[PET-MAD-S 1.6 (machine-learned potential)] TiHfCN (Pmn21): atomic volume = 12 Å³ per atom
[MACE-MPA-0+D3(BJ) (machine-learned potential)] Se4O9 (R-3), -2% biaxial strain parallel to (0001): atomic volume = 13 Å³ per atom
[AM05] Ga4AlSb3As2 (Imm2): atomic volume = 26 Å³ per atom
[SevenNet-l3i5 (machine-learned potential)] Cu3Ag2Ir (P2/m): atomic volume = 14 Å³ per atom